dried amorphous SiO$_{2}$ surface with strained, exposed Si and a free OH density of 1.4 nm⁻², Br atom (bonded to Hf; one of 4 alike) of intact adsorbed HfBr4, θ = 0.69 nm⁻² by r²SCAN ΔSCF on r²SCAN+rVV10 geometries (remark: not checked against measurements; one small patch, and a learned potential made the glass; the surface is metastable, as it has a lower form; at best metastable, as a reacted form is lower) => Br 3d5/2 core-level shift with respect to Hf-bound Br in gaseous HfBr$_{4}$ -1.06 eV, initial-state component of the Br 3d5/2 binding energy shift with respect to Br bound to Hf in gaseous HfBr$_{4}$ -0.39 eV, screening term in ΔE$_{B}$(Br 3d5/2) relative to Hf-bound Br in HfBr$_{4}$(g) -0.67 eV
bare Ru(0001), Br atom (bonded to H, and to Ru of the surface) of intact adsorbed HBr, coverage 0.99 per nm² by PBEsol ΔSCF on r²SCAN+rVV10 geometries (remark: not checked against measurements; at best metastable, as a reacted form is lower) => Br 3d5/2 XPS chemical shift referenced to Br bonded to H in the free HBr molecule after addition of the adsorbate-free surface's work function -1.65 eV
clean (111) surface of copper, Br atom (bonded to 3 Cu of the surface) of reacted BrF3 (split into Br (on Cu) and 3 × F (on Cu)), θ = 1.14 nm⁻² by RPBE ΔSCF on r²SCAN+rVV10 geometries (remark: not checked against measurements; other products may be lower) => Br 3d5/2 chemical shift from bromine bonded to 3 F in the free BrF$_{3}$ molecule, vacuum-referenced by adding the adsorbate-free surface's work function -8.38 eV
amorphous Al$_{2}$O$_{3}$ bearing 7.2 OH groups per square nanometer, Br atom (bonded to Ti; one of 2 alike) of intact adsorbed TiBr4, θ = 0.90 nm⁻² by r²SCAN ΔSCF on r²SCAN+rVV10 geometries (remark: not checked against measurements; one small patch, and a learned potential made the glass; the surface is metastable, as it has a lower form; partly dissociated, with a bond stretched by over 18%; a bond of the surface opens) => Br 3d5/2 core-level shift with respect to Ti-bound Br in gaseous TiBr$_{4}$ -2.94 eV, initial-state component of the Br 3d5/2 binding energy shift with respect to Br bound to Ti in gaseous TiBr$_{4}$ -2.03 eV, screening term in ΔE$_{B}$(Br 3d5/2) relative to Ti-bound Br in TiBr$_{4}$(g) -0.91 eV
pristine NiAl(110), Br atom (in Br3Si; bonded to Si; one of 2 alike) of reacted SiBr4 (split into Br3Si (on Al and Ni) and Br (on Al and Ni)), θ = 1.08 nm⁻² by PBEsol ΔSCF on r²SCAN+rVV10 geometries (remark: not checked against measurements; other products may be lower) => Br 3d5/2 XPS chemical shift referenced to Br bonded to Si in the free SiBr$_{4}$ molecule after addition of the adsorbate-free surface's work function -2.47 eV
clean (110) surface of tungsten, Br atom (in Br4Hf; bonded to Hf, and to 3 W of the surface; one of 2 alike) of reacted HfBr4 (split into Br2Hf (on W) and 2 × Br (on W)), θ = 0.88 nm⁻² by RPBE ΔSCF on r²SCAN+rVV10 geometries (remark: not checked against measurements; other products may be lower) => Br 3d5/2 XPS chemical shift referenced to Br bonded to Hf in the free HfBr$_{4}$ molecule after addition of the adsorbate-free surface's work function -1.39 eV
bare CoSi2(111), ending in a Si-Co-Si trilayer, Br atom (bonded to Si and Co of the surface) of adsorbed atomic Br, coverage 0.91 per nm² by r²SCAN ΔSCF on r²SCAN+rVV10 geometries (remark: not checked against measurements) => Br 3d5/2 XPS chemical shift referenced to Br bonded to H in the free HBr molecule after addition of the adsorbate-free surface's work function -3.10 eV, initial-state contribution to the bromine 3d5/2 chemical shift from bromine bonded to hydrogen in HBr vapour, corrected by adding the adsorbate-free substrate's work function 0.85 eV, core-hole screening part of the Br 3d5/2 CLS relative to Br bonded to H in an isolated HBr molecule, with the pre-adsorption surface work function added to the binding energy -3.95 eV
aminated monoclinic HfO$_{2}$(001) with 3.8 × 10¹⁴ cm⁻² bridging NH$_{2}$ and 3.8 × 10¹⁴ cm⁻² bridging OH, Br atom (bonded to Hf of the surface; accepting an H bond from N, accepting 2 H bonds from O) of reacted HBr (split into Br (on Hf) and H (on O)), θ = 0.95 nm⁻² by PBEsol ΔSCF on r²SCAN+rVV10 geometries (remark: not checked against measurements; the surface is metastable, as it has a lower form; other products may be lower) => Br 3d5/2 core-level shift with respect to H-bound Br in gaseous HBr -4.42 eV
bare NiSi(010), in the setting Pnma, whose b is the shortest axis, Br atom (in Br3Si; bonded to Si; one of 2 alike) of reacted SiBr4 (split into Br3Si (on Ni and Si) and Br (on Si)), coverage 0.89 per nm² by RPBE ΔSCF on r²SCAN+rVV10 geometries (remark: not checked against measurements; the thin slab distorts; the surface is metastable, as it has a lower form; other products may be lower) => Br 3d5/2 XPS chemical shift referenced to Br bonded to Si in the free SiBr$_{4}$ molecule after addition of the adsorbate-free surface's work function -2.20 eV
clean (111) surface of rhodium, Br atom (bonded to 3 Rh of the surface) of adsorbed atomic Br, θ = 1.01 nm⁻² by r²SCAN ΔSCF on r²SCAN+rVV10 geometries (remark: not checked against measurements) => Br 3d5/2 XPS chemical shift referenced to Br bonded to H in the free HBr molecule after addition of the adsorbate-free surface's work function -3.14 eV, initial-state contribution to the bromine 3d5/2 chemical shift from bromine bonded to hydrogen in HBr vapour, corrected by adding the adsorbate-free substrate's work function 1.09 eV, core-hole screening part of the Br 3d5/2 CLS relative to Br bonded to H in an isolated HBr molecule, with the pre-adsorption surface work function added to the binding energy -4.23 eV
AlN(10$\bar{1}$0) slab with each top Al terminated by a single NH$_{2}$ and each top N by a single H, Br atom (in AlBr2; bonded to Al; accepting 3 H bonds from N; one of 2 alike) of the adsorbed product of the step N-H* + AlBr3 → N-AlBr2* + HBr, θ = 1.08 nm⁻² by HSE06 ΔSCF on r²SCAN+rVV10 geometries (remark: not checked against measurements; the product may have lower forms) => Br 3d5/2 core-level shift with respect to Al-bound Br in gaseous AlBr$_{3}$ -3.21 eV
bare RuAl(110), Br atom (in BrSi; bonded to Si) of reacted SiBr4 (split into BrSi (on Ru), 2 × Br (on Al and Ru) and Br (on Ru)), coverage 1.00 per nm² by RPBE ΔSCF on r²SCAN+rVV10 geometries (remark: not checked against measurements; other products may be lower) => Br 3d5/2 XPS chemical shift referenced to Br bonded to Si in the free SiBr$_{4}$ molecule after addition of the adsorbate-free surface's work function -2.50 eV
p(2×2) asymmetric-dimer reconstruction of clean Si(100), Br atom (in Br3Ti; bonded to Ti, and to Si of the surface; one of 2 alike) of reacted TiBr4 (split into Br3Ti (on Si) and Br (on Si)), θ = 0.85 nm⁻² by PBEsol ΔSCF on r²SCAN+rVV10 geometries (remark: not checked against measurements; other products may be lower) => Br 3d5/2 core-level shift with respect to Ti-bound Br in gaseous TiBr$_{4}$ -1.23 eV
a-Si$_{3}$N$_{4}$ surface at coverages of 4.3 nm⁻² for NH$_{2}$ and 4.3 nm⁻² for NH, Br atom (in Br3Hf; bonded to Hf; accepting an H bond from N; one of 2 alike) of reacted HfBr4 (split into Br3Hf (on N) and Br (on Si)), θ = 0.86 nm⁻² by PBEsol ΔSCF on r²SCAN+rVV10 geometries (remark: not checked against measurements; one small patch, and a learned potential made the glass; the surface is metastable, as it has a lower form; other products may be lower) => Br 3d5/2 core-level shift with respect to Hf-bound Br in gaseous HfBr$_{4}$ -2.80 eV
Ir(111) with a quarter monolayer of O adsorbed at fcc hollows in a (2×2) pattern, Br atom (bonded to H, and to Ir of the surface; donating an H bond to O) of intact adsorbed HBr, θ = 0.98 nm⁻² by r²SCAN ΔSCF on r²SCAN+rVV10 geometries (remark: not checked against measurements; at best metastable, as a reacted form is lower) => Br 3d5/2 XPS chemical shift referenced to Br bonded to H in the free HBr molecule after addition of the adsorbate-free surface's work function -1.42 eV, initial-state contribution to the bromine 3d5/2 chemical shift from bromine bonded to hydrogen in HBr vapour, corrected by adding the adsorbate-free substrate's work function 1.92 eV, core-hole screening part of the Br 3d5/2 CLS relative to Br bonded to H in an isolated HBr molecule, with the pre-adsorption surface work function added to the binding energy -3.34 eV
(100)-oriented Si$_{0.5}$Ge$_{0.5}$ in the 2×1 dimer reconstruction with one chemisorbed H at every dimer atom, Br atom (bonded to Ge of the surface) of reacted Br2 (split into Br (on Ge) and Br (on Si)), θ = 0.82 nm⁻² by HSE06 ΔSCF on r²SCAN+rVV10 geometries (remark: not checked against measurements; one random arrangement of the alloy; other products may be lower) => Br 3d5/2 binding energy shift relative to Br bonded to Br in gas-phase Br$_{2}$ -3.93 eV